DFT results

Q: What does PBEsol ΔSCF on r2SCAN+rVV10 geometries give for a surface Co atom (bonded to 9 Co, and to In of the adsorbate; level with the adsorbate-free surface's top heavy atom; one of 3 alike) beside reacted InMe3 (split into CH3In (on Co) and 2 × CH3 (on Co)) on pristine Co(0001) (θ = 1.19 nm⁻²) (remark: its lab check passed, but had no case like this; other products may be lower; about the mean of a spin-split line)?
A: The XPS chemical shift of Co 2p3/2 from the substrate component is -0.20 eV.

Q: What does PBEsol ΔSCF on r2SCAN+rVV10 geometries give for a surface Co atom (bonded to 7 Si, and to Si of the adsorbate; 0.4 Å below the adsorbate-free surface's top heavy atom) beside intact adsorbed SiH2(NMe2)2 on clean CoSi2(111) surface with Si–Co–Si trilayer termination (θ = 0.91 nm⁻²) (remark: its lab check passed, but had no case like this; partly dissociated, with a bond stretched by over 18%)?
A: The XPS chemical shift of Co 2p3/2 from the substrate component is 0.09 eV.